Simulation summary

HSE06 run on Si vacancy close to the SiO2/4H-SiC interface, SiO2 covering both polar faces of the 4H-SiC, d = 0.7 Å into 4H-SiC, interface 1: SiO2/Si-face 4H-SiC(0001) (remark: one site in one model; the defect moves or rebonds away from this site; includes a wider rearrangement of the stack; this method missed its lab check) finished: Et − Ev (+2/+1), 4H-SiC = 1.17 eV, Et − Ev (+1/0), 4H-SiC = 2.22 eV, Et − Ev (+1/-2), 4H-SiC = 2.27 eV, Et − Ev (0/-2), 4H-SiC = 2.29 eV